Simulation summary

Compound & Symmetry & System & Method & Remark & Result \\
\hline
InGaZnO4 (R3m) with Ca on 11.1% of the Zn sites (1.4×10²¹ cm⁻³) & - & crystal with Ga and Zn in separate layers, periodic array of neutral dopants, at the undoped r2SCAN lattice, no spin-orbit coupling & TASK on r²SCAN geometries & the same calculation in HSE06 missed its lab check & computed shift in bandgap energy from the undoped to the doped crystal (host-like band edges) 0.164 eV \\
Ti:Hf0.5Zr0.5O2 in the antipolar Pbca phase, 6.25 cation% Ti & - & epitaxial constraint: polar phase (111), biaxial strain -3%, orientation of lowest energy for this phase, 1 SQS, Hf15Zr15Ti2O64 & r²SCAN+rVV10 & - & effective coordination of O atoms 3.4; average bond length of O 2.108 Å \\
gas-phase dissociation SiMe3(NHSiMe3) → SiMe3 + NHSiMe3 & - & - & B2GP-PLYP-D3(BJ)//ωB97X-D3(BJ) & not checked against measurements & bond dissociation energy (BDE) at 0 K 4.96 eV \\
Sn(NMe2)4 adsorbed on fluorinated β-Ga2O3(010), with 2.9 terminal F and 8.7 bridging F per nm² & - & coverage 0.73 per nm², intact & rev-vdW-DF2//r²SCAN+rVV10 & not checked against measurements; the surface is metastable, as it has a lower form & adsorption energy (negative if bound) -3.34 eV \\
bare W(110) & - & reaction Hf(NO3)4 → HfN4O12* (with its ring open) at a full inhibitor layer of acetic acid (bound by AcOH → C2H3O2* + ½ H2; 7.4 per nm²), 1.48 nm² cell, gas at 10 Pa & transition-state theory on optB88-vdW//r²SCAN+rVV10 & not checked against measurements; a higher saddle may lie on the way; an unconfirmed saddle; its electronic state is in doubt; other bonds change too; the inhibitors move aside, over an unknown barrier; with estimated vibrations & log10 of the reverse rate constant in s⁻¹ at 250 °C -4.5; log10 γ (γ = reaction probability per collision) at 250 °C -0.1 \\
SiOCH3 adsorbed on Si-terminated NbSi2(10-12) & - & - & rev-vdW-DF2 & this method missed its lab check & E_form using CH4, H2O, SiH4 and H2 gases as references -0.51 eV \\
amorphous 1:1:2 indium-gallium-zinc oxide & - & O atom (bonded to 2 In and 1 Ga; 2.83 Å from the defect) at interstitial H (charge -1; as H on metal; nearest metals Ga at 1.6 Å, Zn at 2.1 Å, Ga at 2.6 Å, Zn at 2.7 Å and Ga at 3.1 Å) & r2SCAN & not checked against measurements; a learned potential made the glass; usually not the lowest form at this charge; without the cell's charged background, about 0.2 eV higher per unit of positive charge; with the core hole its sign may differ & initial-state ΔBE(O 1s) vs. the O mean in the defect-free film -0.06 eV; initial-state contribution to the O 1s binding energy shift, referenced to the same atom with no defect present 0.29 eV \\
α-cristobalite SiO2(101) with 4.9 single silanols per nm² & - & reaction O-SiMe3* + MoO2Cl2 → O-MoO2Cl* + SiMe3Cl (inhibitor's displacement; following O-H* + SiMe3(NMe2) → O-SiMe3* + HNMe2; the grafted Si is bonded to one O of the surface), 1.63 nm² cell & HSE06-D3(BJ)//r²SCAN+rVV10 & not checked against measurements & precursor-state adsorption energy before reaction (negative = bound) -0.77 eV; ΔE_rxn from the separated reactants to the separated products 0.15 eV; reaction energy from separated reactants to adsorbed products, before desorption -0.45 eV; energy needed to release the adsorbed product into the gas phase 0.60 eV \\
PbS2Ta & P63/mmc & DFT-r2SCAN optimised crystal structure & r²SCAN + Boltzmann transport with a constant relaxation time & this method missed its lab check on Hall coefficients for a constant mean free path; may not be converged; so anisotropic that a polycrystal's value can lie far from the mean & ordinary Hall coefficient R_0 at 295 K in a weak field parallel to a (negative for electron-like carriers) 2.44 ×10⁻¹⁰ m³/C; ordinary Hall coefficient R_0 in the low-field limit (T = 295 K, H ∥ c, negative for electrons) 0.582 ×10⁻¹⁰ m³/C; directionally averaged low-field Hall coefficient R_0 at T = 295 K 1.82 ×10⁻¹⁰ m³/C \\
β-Si3N4(0001) with 6.0 OH and 6.0 NH per nm² & - & reaction Ru(acac)2(CO)2 → Ru(acac)2(CO)* + CO (Ru(acac)2(CO)2 = bis(acetylacetonato)dicarbonylruthenium), 1.50 nm² cell & HSE06-D3(BJ)//r²SCAN+rVV10 & r2SCAN+rVV10 missed its lab check on barriers; a lower path may exist; the saddle may be that of another motion; the slab has a lower form & activation energy from the adsorbed state 1.90 eV; apparent activation energy relative to the separated reactants 0.95 eV \\
post-reaction complex for the gas-phase ligand metathesis RuF5 + Si2H6 → RuHF4 + SiH3SiH2F & - & spin-3/2 state & PW6B95-D3(BJ)//ωB97X-D3(BJ) & not checked against measurements & enthalpy at 298 K with respect to the infinitely separated reactants -221.8 kJ/mol \\
single molybdenum adatom on Cu(111) whose surface layer is a quarter Ag & - & - & r²SCAN+rVV10 & not checked against measurements; the added element's arrangement is assumed & hopping barrier along the easiest diffusion direction 0.345 eV \\
vacuum-separated HfO2 (011) slab containing 8 cation planes and constructed from the non-centrosymmetric orthorhombic structure (space group Pca2_1) & - & polar c axis, 3 O adsorbed as peroxide per 37 Å² cell on each surface & r²SCAN+rVV10 & not checked against measurements & deviation of the cation interplanar spacing d_7,8 from its bulk value (planes indexed from the surface with positive polarization charge) -8.1 % \\
Al(C2H5)3Cl* + Cu* → Al(C2H5)2Cl* + Cu(C2H5)* on Al-terminated θ-CuAl2(001) & - & - & harmonic transition-state theory on optB88-vdW//rev-vdW-DF2 & the same calculation in rev-vdW-DF2 missed its lab check on barriers; the path may rise further; only an estimate, as no saddle converged & log₁₀(k_−1/s⁻¹), reverse step, per site with θ = 1 for each reacting adsorbate, T = 300 °C 5.4 \\
gaseous BCl(NH3) & - & name: amminechloroboron & CCSD(T)//ωB97X-D3(BJ) & not checked against measurements & vertical ionization potential 7.30 eV; adiabatic ionization energy 6.67 eV \\
perovskite SrTiO3 with 1 Sr replaced by La and 1 Ti by Al in a supercell of 4 formula units & - & most stable configuration found, (001)-oriented film, +1% epitaxial strain, P1 symmetry, pseudocubic a ≤ b & PBEsol & not checked against measurements; for one orientation of the dopants & lattice constant a 3.898 Å; b 3.898 Å; cell length c 3.841 Å; V/Z 58.37 Å³; ⟨B–X–B⟩ angle (B = octahedral cation, X = bridging anion) 168.8 °; largest absolute difference between a cell angle and 90° 0.2 ° \\